Ag3Al5S9 in P1 was studied in r2SCAN+rVV10, where its E_f equals -0.9 eV per atom.

Au2Ti6N5(0001) surface in R-3m (slab: large) was studied in DFT-r2SCAN, where its DFT-r2SCAN adsorption energy of atomic fluorine equals 0.07 eV.

PbMgMo3O12 in P21/c was studied in DFT-r2SCAN, where its calculated bandgap equals 2.7 eV.

Within DFT-r2SCAN, Li3CaLuSiN4 in P21/m is found to have a cell volume per atom of 11 Å3/atom.

SrSn5As4 in P2/m was studied in DFT-r2SCAN, where its G equals 31 GPa and its Young's modulus of elasticity equals 76 GPa.

MnP-type RhSb was studied in DFT-r2SCAN, where its magnetic moment per atom equals 0.0 Bohr magnetons per atom.

Y7GeW8O32 in P1 was studied in r2SCAN+U (remark: the magnetic order is undecided), where its max. atomic moment equals 0.86 μ_B, its magnetic polarization J equals 0.02 T and its magnetic energy difference ΔE = E_other − EFM (lowest-energy other order) equals 0.0 meV per magnetic atom.

Nd2Ni2In(110) surface in I41/amd (without spin polarization) was studied in DFT-r2SCAN, where its work function Φ equals 3.4 eV.

GeSb4Se7 in P-3m1 was studied in optB86b-vdW, where its cell volume per atom equals 26 Å3/atom.

Within DFT-HSE06, Hf3Ti12WO32 in P1 is found to have a calculated energy gap including spin-orbit interaction of 1.52 eV, a crystal density of 5.87 g cm⁻³ and an energy above the convex hull of competing phases of 51 meV/atom.

Within DFT-r2SCAN, LiRh3O6 in Pnma is found to have a cell volume per atom of 11 Å3/atom.

Within DFT-r2SCAN, TiAl2Ge in Pmma is found to have a cell volume per atom of 16 Å3/atom.

Within DFT-HSE06, BaNd2In2O7 in P42/mnm (remark: 4f moments left out) is found to have a magnetic moment per atom of 0.0 Bohr magnetons per atom.

Within r2SCAN+rVV10, CsLa3Te4(01-15) surface in R-3m is found to have a work function Φ of 2.6 eV.

Within DFT-r2SCAN, Ta8W8PtC8N7 in P-6m2 is found to have a magnetic moment per atom of 0.0 Bohr magnetons per atom.

Sc13Zr2N16 in I4/mmm was studied in DFT-r2SCAN, where its G equals 143 GPa and its Young's modulus of elasticity equals 347 GPa.

AuIn in P63/mmc was studied in DFT-r2SCAN, where its magnetic moment per atom equals 0.0 Bohr magnetons per atom.

Ba3Ca4H12BrCl in P-6 was studied in the study of doping limits (r2SCAN, against HSE06's band edges), where its p-type doping limit above the VBM equals 2.99 eV and its n-type doping limit below the conduction band minimum equals 0.46 eV.

Within DFT-r2SCAN, Sr4Ti3GeO12 in R-3m is found to have a cell volume per atom of 12 Å3/atom.

MnTi3O6 in P1 was studied in r2SCAN+U, where its E_f equals -3.0 eV per atom.

Within DFT-r2SCAN, a (-111)-oriented surface of Na12Nb4O15(O2) in P1 is found to have a surface energy σ of 0.4 J m-2.

Within DFT-r2SCAN, the (201) surface of Sc4WRu5 in P4/m is found to have a surface energy σ of 2.5 J m-2.

Cu2Au5In(112) surface in I4/mmm was studied in DFT-r2SCAN, where its surface energy σ equals 0.9 J m-2.

Within r2SCAN+U, MoO3 in I-42d is found to have a crystal density of 3.53 g cm⁻³ and an energy above the convex hull of competing phases of 25 meV/atom. In the lab, MoO3 (Pnma) shows a density of 4.69 g/cm³ (298 K).

Within a fit to the RPA's screening (on r2SCAN's bands), K2Si2H7 in R3 is found to have a range-separation parameter of 1.13 Å⁻¹.

HfZr2Ge in P42/n was studied in DFT-r2SCAN, where its E_f equals -0.6 eV per atom.

KTi2VSb5 in Cmmm was studied in r2SCAN+rVV10, where its G equals 11 GPa and its Young's modulus of elasticity equals 30 GPa.

PbGaF5 in P212121 was studied in DD-r2SCANH with spin-orbit coupling, where its calculated bandgap equals 8.2 eV.

Within r2SCAN+rVV10, the (010) surface of TlSmMo2O8 in Pbcn (remark: 4f levels left out) is found to have a semilocal EA of 3.27 eV and a semilocal ionization energy of 6.60 eV.

Ca16La7AlSb8O48 in P1 was studied in r2SCANh, where its magnetic moment per atom equals 0.0 Bohr magnetons per atom.

Within DFT-r2SCAN, Sc2MgCu2 in P4/mbm is found to have a mean formation energy of a set of vacancies of 1.64 eV.

Within DFT-r2SCAN, CsY14Ge12Te2 in Immm is found to have a crystal density of 5.82 g cm⁻³, an energy above the convex hull of competing phases of 55 meV/atom, an E_coh of 4.80 eV per atom and a density of states at the Fermi energy of 0.49 per eV per atom.